Computed values

| Crystal | Space group | System | Method | Result |
|---|---|---|---|---|
| AgPt₂Mg₄ | R3̄m | copper on the silver site (CuAg), 1 in 4 | HSE06 | density of states within about 0.4 eV of the Fermi level 0.299 states/eV per atom |
| ZnAg₄ | C2/m | copper on the zinc site (CuZn), 1 in 7 | vdW-DF2 | density of states within about 0.4 eV of the Fermi level 0.264 states/eV per atom |
| TaRuCoAl | F-43m | - | r2SCAN+rVV10 | density of states within about 0.4 eV of the Fermi level 0.343 states/eV per atom; spin polarisation near the Fermi level 96.91 %; largest spin moment on one atom 1.154 μB |
| Al₃Co₃NbTa | P4mm | - | r2SCAN+rVV10 | density of states within about 0.4 eV of the Fermi level 0.606 states/eV per atom; spin polarisation near the Fermi level -8.91 %; largest spin moment on one atom 1.403 μB |